With PBEsol, we obtain for the Ti_Nb defect in ordered LiTa₀.₅Nb₀.₅O₃ (R3) (substitution level 1/4) a substitution energy E_sub of 1.85 eV.
With MACE-MPA-0 (machine-learned potential), we obtain for the C_P defect in ordered AlP₀.₂₅As₀.₇₅ (Pmm2) (-2.4% biaxial strain in the (001) plane, 1/4 doping) a substitution energy E_sub of 1.95 eV.
With PBE, we obtain for the Ga_In defect (next to 10 Au and 2 Ni) in Ni₅Au₇AgIn₃ (Amm2) (substitution level 1/6) (remark: doubtful: it includes the strain energy of another functional's geometry) a substitution energy E_sub of -0.09 eV.
Calculations on the B_C defect in ordered Si₁.₅Ge₀.₅C (I-4m2) (substitution level 1/10) with PBE yield a substitution energy E_sub of -0.60 eV.
With PBE, we obtain for the As_P defect in a sheet of P (+0.8% in-plane biaxial strain, 1 in 32 substituted) a substitution energy E_sub of 0.13 eV.
Calculations on F substituting for O (site 3 of 8) in Hf2TiVO8 (Pm) (1 in 16) with r2SCAN (remark: doubtful: it includes the strain energy of another functional's geometry) yield a substitution energy E_sub of -0.20 eV.
Calculations on Al substituting for Zn (next to 4 S) in Zn5S3Se2 (I-4m2) (1 in 25) with r2SCAN+D3(BJ)-ATM (remark: doubtful: it includes the strain energy of another functional's geometry) yield a substitution energy E_sub of 1.20 eV.
With MACE-MPA-0 (machine-learned potential), we obtain for the Ru_Co defect in B2 CoSi (substitution level 1/16) a substitution energy E_sub of 0.11 eV.
With SevenNet-0 (machine-learned potential), we obtain for Hf substituting for Ta in TaNbP2 (P-6m2) (1 in 9) a substitution energy E_sub of -0.59 eV.
With MACE-MPA-0 (machine-learned potential), we obtain for the P_S defect (site 6 of 7) in NbMo₃S₇Se (P3m1) (substitution level 1/21) (remark: doubtful: it includes the strain energy of another functional's geometry) a substitution energy E_sub of 1.72 eV.
Calculations on the Ir_Ru defect in Co₃Ru (P6₃/mmc) (substitution level 1/6) with PBEsol yield a substitution energy E_sub of -0.30 eV.
With PBEsol, we obtain for Cd substituting for Ga in GaAlAsBi (R3m) (1 in 7) a substitution energy E_sub of 0.48 eV.